DFT results

1. Ca2Ag3AsO6 [C2/m]: r2SCAN highest polar longitudinal frequency 682 cm-1
2. CuMg2InS4 [I-42m, No. 121]: r2SCAN highest polar longitudinal frequency 402 cm-1
3. Na4UO2(CO3)3 [Cc]: r2SCAN highest polar longitudinal frequency 1648 cm-1
4. In(TeO3)F [P21/c, No. 14]: r2SCAN and r2SCAN+rVV10 highest polar longitudinal frequency 734 cm-1
5. Ba2SrWO6 [R-3, No. 148]: r2SCAN highest polar longitudinal frequency 698 cm-1
6. beta-Mg2P2O7 [C2/m, No. 12]: r2SCAN highest polar longitudinal frequency 1244 cm-1
7. Fe2BP3O12 [P63/m, No. 176]: r2SCAN+U and HSE06 highest polar longitudinal frequency 1464 cm-1
8. PtSeS [P21/m, No. 11]: r2SCAN and r2SCAN+rVV10 highest polar longitudinal frequency 330 cm-1
9. Cs2AgBiBr6 double perovskite: r2SCAN and r2SCAN+rVV10 (remark: has imaginary modes) highest polar longitudinal frequency 183 cm-1
10. Ag3TaTe2Se2 [Cmm2, No. 35]: r2SCAN and r2SCAN+rVV10 highest polar longitudinal frequency 258 cm-1
11. ZrVO4F [C2/m, No. 12]: r2SCAN highest polar longitudinal frequency 1070 cm-1
12. Se [C2221, No. 20]: r2SCAN and r2SCAN+rVV10 highest polar longitudinal frequency 298 cm-1
13. Sr4Hf3SnO12 [P-1, No. 2]: r2SCAN highest polar longitudinal frequency 717 cm-1
14. K2MnTe2 [Ibam]: r2SCAN+rVV10 and HSE06 highest polar longitudinal frequency 207 cm-1
15. RhV3O9 [C2/c, No. 15]: r2SCAN highest polar longitudinal frequency 1005 cm-1
16. MgCd3Te4 [I-42m]: r2SCAN and r2SCAN+rVV10 highest polar longitudinal frequency 264 cm-1